First-principles data

Compound & System & Functional & Remark & Result \\
\hline
Al-for-Ga substitution at the Au/GaAs interface, Au(001) on GaAs(001) & sheet concentration of 1.56×10¹⁴ atoms/cm² & r2SCAN meta-GGA & an idealized interface; this method failed its lab check on Si and Ge & dopant energy on the Ga sublattice deep inside GaAs, relative to the primary interface site 0.14 eV; energy change on moving the impurity from the main interface site to the Ga site in the 7th atomic layer of GaAs 0.14 eV; E_rel (replacing Ga, GaAs atomic layer 3, ref. main interface site) 0.15 eV; impurity energy on the Ga sublattice in the first atomic plane of GaAs, referenced to the principal interfacial site 0.00 eV \\
CaF2 on Si(111) with C incorporated on Si sites at the interface & sheet concentration of 1.95×10¹⁴ atoms/cm² & HSE06 hybrid DFT & an idealized interface; this method failed its lab check & relative energy E_rel on an interior Si lattice site (main interface site taken as zero) 0.02 eV; solute energy relative to the main interface site (Si site, third atomic layer on the Si side) 0.00 eV \\